Simulation summary

## rhombohedral AlMoS3 (R-3, rhombohedral)
r²SCAN results
E_f: -0.7 eV per atom